Crystal	Space group	System	Method	Result
Mg5In6Al	Immm	-	r2SCAN	formation energy -0.08 eV/atom
GeSiO$_{4}$	I4$_{1}$md	neutral interstitial H atom (H$_{i}$), 48-site supercell	optB88-vdW	calculated widest DOS gap near the Fermi level E$_{F}$ 3.338 eV; calculated E$_{LUMO}$ − E$_{HOMO}$ 0.000 eV